Computed values

compound & space group & case & method & result \\
\hline
PtKF$_{6}$ & R-3, rhombohedral & - & SevenNet-l3i5 (machine-learned potential) & frequency of the lowest Γ-point optical mode (negative values denote imaginary frequencies) 56.02 1/cm \\
Cd2Al & P-62m & - & PET-OMAD-S (machine-learned potential) & frequency of the lowest Γ-point optical mode (negative values denote imaginary frequencies) 28.62 1/cm \\
Ca2Ti2SnSiO10 & C2 & +0.75% biaxial strain in the (010) plane & r2SCAN & frequency of the lowest Γ-point optical mode (negative values denote imaginary frequencies) -155.5 1/cm \\
Cd4SSe3 & Cm & - & r2SCAN & frequency of the lowest Γ-point optical mode (negative values denote imaginary frequencies) 34.72 1/cm \\
zincblende HgSe & - & biaxially strained by +1% in the (110) plane & PET-OMat-S (machine-learned potential) & frequency of the lowest Γ-point optical mode (negative values denote imaginary frequencies) 108.1 1/cm \\
In$_{6}$Si$_{5}$ & R-3c, rhombohedral & - & r2SCAN & frequency of the lowest Γ-point optical mode (negative values denote imaginary frequencies) 47.06 1/cm \\
Mg$_{2}$Ba$_{2}$P$_{2}$O & I4/mmm, tetragonal & - & HSE06 & frequency of the lowest Γ-point optical mode (negative values denote imaginary frequencies) 76.68 1/cm \\
TaNbAsP & Pmm2 & - & HSE06 & frequency of the lowest Γ-point optical mode (negative values denote imaginary frequencies) 74.08 1/cm \\
TaSi$_{2}$C$_{3}$ & P3m1, trigonal & -1% uniaxial deformation along [0001] & MACE-MPA-0 (machine-learned potential) & frequency of the lowest Γ-point optical mode (negative values denote imaginary frequencies) 112.8 1/cm \\
SnGeSeTe & P2$_{1}$/m, monoclinic & +2% uniaxial deformation along [010] & rVV10 & frequency of the lowest Γ-point optical mode (negative values denote imaginary frequencies) 21.69 1/cm \\
Ba$_{2}$H$_{3}$Br & P-3m1, trigonal & - & PBEsol & frequency of the lowest Γ-point optical mode (negative values denote imaginary frequencies) 71.69 1/cm; relative permittivity ε$_{r}$ (electronic contribution, averaged over directions) 4.590; mean long-wavelength refractive index 2.142; n$_{e}$ − n$_{o}$ -0.129 \\
Pt$_{3}$IrCa$_{2}$ & R-3m, rhombohedral & - & HISS & frequency of the lowest Γ-point optical mode (negative values denote imaginary frequencies) 73.02 1/cm \\